Calculated properties

According to r2SCAN on r2SCAN+rVV10 geometries, an F atom (bonded to Ta; accepting an H bond from O; one of 4 alike) of intact adsorbed TaF5 on α-cristobalite SiO2(101) with OSiMe3 and OH coverages of 2.4 and 2.4 nm⁻² (coverage 0.61 per nm²) (remark: one of several forms of this termination) has a ground-state Bader charge of F of -0.68 e, a Bader charge on F in the core-hole state, including the charge of the hole of 0.03 e, a change in adsorbate Bader electron population from the ground state to the core-hole state (overestimates electron transfer) of 0.10 and a peak-to-peak variation of the initial-state fluorine 1s shift among like atoms of 0.19 eV.

According to r2SCAN on r2SCAN+rVV10 geometries, an F atom (in F5W; bonded to W; F-W 1.87 Å) of the adsorbed product of the step WF6 → WF5* + F* on clean (10-10) surface of wurtzite ZnO (coverage 0.75 per nm²) (remark: the product may have lower forms) has a ground-state Bader charge of F of -0.60 e.

According to r²SCAN, the vacancy-sodium pair (V_{F}–Na_{Ca}) in cubic calcium fluoride (CaF2) (Fm-3m) (charge 0) has a q_Bader(F) averaged over 3 atoms 2.1 Å from the defect center of -0.85 e, a q_Bader(F) averaged over 3 atoms 3.0 Å from the defect center of -0.84 e, a q_Bader(Ca) averaged over 3 atoms 3.2 Å from the defect center of 1.68 e, a q_Bader(F) averaged over 3 atoms 3.4 Å from the defect center of -0.85 e, a Bader atomic charge at a single F site (distance to defect centre: 3.6 Å) of -0.84 e and a q_Bader(Ca) averaged over 2 atoms 4.8 Å from the defect center of 1.69 e.

According to r2SCAN on r2SCAN+rVV10 geometries, an F atom (in C4F6; bonded to C; F-C 1.31 Å; one of 3 alike) of reacted hexafluorobutadiene (inserted into a surface Ge-Si bond) on Si0.5Ge0.5(100) with every Si–Ge dimer saturated by OH (on Si) and H (on Ge), adjacent dimers in a row oppositely oriented (coverage 0.82 per nm²) (remark: one random arrangement of the alloy; other products may be lower; less sure, as electrons probably drifted into a level that the hole pulls down) has a Bader charge on F in the core-hole state, including the charge of the hole of 0.07 e and a change in adsorbate Bader electron population from the ground state to the core-hole state (overestimates electron transfer) of 0.25.

At the r2SCAN on r2SCAN+rVV10 geometries level, an F atom (bonded to Si, and to Hf of the surface) of intact adsorbed SiF4 on fluorinated monoclinic HfO2(-111) surface (18.3 F/nm²) (coverage 0.76 per nm²) (remark: the surface is metastable, as it has a lower form) shows a ground-state Bader charge of F of -0.83 e, a Bader charge on F in the core-hole state, including the charge of the hole of -0.02 e and a change in adsorbate Bader electron population from the ground state to the core-hole state (overestimates electron transfer) of 0.07.

At the r2SCAN on r2SCAN+rVV10 geometries level, an F atom (in F4W; bonded to W, and to Co of the surface; one of 2 alike) of the adsorbed product of the step WF5* → WF4* + F* (earlier: WF6 dissociates at its bond to F) on bare Co(0001) slab (coverage 1.19 per nm²) (remark: the product may have lower forms) shows a ground-state Bader charge of F of -0.66 e, a Bader charge on F in the core-hole state, including the charge of the hole of -0.02 e and a change in adsorbate Bader electron population from the ground state to the core-hole state (overestimates electron transfer) of 0.74.